First-principles data

At the PBE+D3(BJ) level, Hf2ZrS3Se3 (#8) shows a cell volume per atom of 23.0 A^3/atom.
According to DFT-LDA, the (110) surface plane of rock-salt lead selenide (#225) (10.7 Å thick film) has an average nearest-neighbor distance of 2.913 Å, an extent of the slab's atomic coordinates along the surface normal of 8.389 Å and a shortest interatomic contact of 2.877 Å.
According to BLYP+D3, Si2GeO6 (#5) (remark: doubtful) has a hole effective mass mh* harmonically averaged over directions of 3.313 m₀.
According to PBE+D3(BJ), In2Sb2SeTe5 (#1) has a lattice parameter a of 4.269 Å, a unit cell dimension b of 7.374 Å, a cell parameter along the c axis of 9.847 Å, a D_calc of 6.555 g/cm³, an average nearest-neighbor distance of 2.900 Å and an avg. distance from Se to its 3 NNs of 2.826 Å.
According to r²SCAN, TaVMo8Ge3Si3 (#5) has a cell volume per atom of 14.6 A^3/atom.
At the GGA-PBEsol level, Hf2GeSi3N8 (#6) shows a cell volume per atom of 12.6 A^3/atom.
According to DFT-LDA, Sb substituting for P in a sheet of P (5.56% Sb) (remark: doubtful) has a VBM depth below vacuum of 6.25 eV.
At the PW91 level, the (001) surface plane of TiW4 (#12) (8.2 Å thick film) shows a work function of 3.56 eV.